α-cristobalite SiO2(101) with 4.9 single silanols per nm², band of the Si-O stretch of OH bonded to Si (one mode per cell) at the reacting site after the step O-HfCl3* + MeOH → O-HfCl2(OMe)* + HCl (earlier: HfCl4 binds at O-H and loses Cl as HCl), 1.6 nm² cell; PBEsol (remark: such values missed their lab check in r2SCAN+rVV10; the product may have lower forms); harmonic vibrational wavenumber ν̃ 942 cm^-1